Simulation summary

Compound, Symmetry, Theory, Volume [Å³ per atom]
Ga2MgTe4, Aem2, revTPSS, 32.2